Computed values

monoclinic AlGa7N6P2 [Cm], P-site C (C_P) (next to 1 Al and 3 Ga), 1 out of 4 / r2SCAN / unit-cell parameter a: 12.34 Å / lattice parameter b: 3.250 Å / unit-cell parameter c: 11.49 Å / mean distance between the dopant and its 4 nearest neighbours: 1.989 Å / ΔV/V (per-atom volumes): -3.621 %
monoclinic Bi2Sb2S3Te3 [P2/m], free-standing 2D crystal, 1-layer / rVV10 / cleavage energy: 0.39 J m-2
orthorhombic Fe2CrMgB4 [Pmmm] / HSE06 / net spin magnetization integrated over the cell: 14.57 Bohr magnetons / largest on-site spin moment: 2.135 Bohr magnetons
Hf2SnS6 [P-31m], sheet, 1 layer / HSE12s / calculated Eg: 1.70 eV
YBr3, neutral Br monovacancy (V_Br) in a sheet, 32-atom simulation cell, Br-rich chemical potentials / r2SCAN (remark: doubtful: the cell's symmetry or starting geometry may have kept it from a lower structure) / energy of formation: 4.62 eV
tetragonal ZnRuBaP [P4/nmm] / PBEsol / E_form: -0.63 eV/atom
monoclinic V2CaO6 [C2/c], (001) surface plane, t_film = 11.1 Å / r2SCAN+D3(BJ) / CBM depth below vacuum: 4.06 eV
orthorhombic Ti3PN [Cmcm], (110) surface plane, t_film = 6.0 Å / r2SCAN / workfunction: 3.55 eV
monoclinic Ni5Pd2Co [C2/m] / PBEsol / N(E) within ~0.4 eV of EF: 1.343 states/eV per atom / spin polarization P close to the Fermi level: -58.81 % / largest on-site spin moment: 1.775 Bohr magnetons
Ni7Ge2Si [I4/mmm], (100) surface, 5.4 Å film / PBEsol / calculated Eg: 0.00 eV
tetragonal RhLaPF [P4/nmm], neutral P antisite on the Rh site (P_Rh), 32-atom supercell / PBEsol+DMFT / max. long-lived d moment (PM state): 0.062 Bohr magnetons / largest instantaneous d-shell magnetic moment: 1.214 Bohr magnetons
hexagonal AlTi3C2 [P63/mmc], C-site Ge (Ge_C), 1 out of 16 / r2SCAN+SOC / N(E) within ~0.4 eV of EF: 0.312 states/eV per atom
orthorhombic AuCo2Sc5 [Fmmm], neutral Au antisite on the Sc site (Au_Sc) (site 3 of 3), 32-atom supercell / HISS / N(E) within ~0.4 eV of EF: 0.549 states/eV per atom
orthorhombic AgCa2Si3 [Fmmm], Ag-site Pd (Pd_Ag), 1 out of 4 / PET-MAD-S 1.6 (machine-learned potential) / substitution energy E_sub: -1.43 eV
rhombohedral TaTi3C2 [R-3m], neutral C monovacancy (V_C) (next to 2 Ta and 4 Ti), 24-atom supercell / r2SCAN / N(E) within ~0.4 eV of EF: 0.683 states/eV per atom
Cd4SnGeO8 [F-43m], neutral Ge-on-Sn antisite, 56-atom cell / PBEsol / calculated widest gap in the density of states around EF: 0.358 eV / calculated HOMO-LUMO energy gap ΔEHL: 0.358 eV